formula	symmetry	system	theory	remark	result
Ba3Y2O6	No. 139	-	MPB, on r2SCAN with the gap of HSE06	-	lower wavelength bound of a waveguide's anomalous-dispersion regime 667 nm
HoBiS3	No. 62	temperature: 300	Boltzmann equation in the hybrid HSE06	-	average lattice thermal conductivity at room temperature (HSE06) 1.65 W/mK; LTC in the most thermally resistive direction at room temperature from the phonon Boltzmann equation at the HSE06 level 0.92 W/mK; lattice thermal conductivity anisotropy ratio κ_max/κ_min at room temperature (BTE, HSE06) 2.95; mean frequency-normalised phonon linewidth at room temperature from HSE06 Boltzmann transport 2.95 %; ratio of coherences' conductivity κ_C to total lattice thermal conductivity at room temperature (Boltzmann equation, HSE06) 13.04 %
KNd(CO3)2	No. 31	-	PBE0	4f levels left out	calculated minimum vertical gap between the valence and conduction bands 7.26 eV; calculated SOC-corrected band gap 7.05 eV
PbCr2TeO8	No. 65	-	r2SCAN+U	-	shear modulus μ 100 GPa; elastic modulus (E) 257 GPa